Simulation summary

Task: estimate the DFT-r2SCAN result for ordered ZnTe₀.₇₅Se₀.₂₅ (P-43m, #215).
Answer: electronic permittivity 7.52

Q: What does DFT-r2SCAN give for TiW2O8 (P-3m1)?
A: The electronic permittivity is 4.27.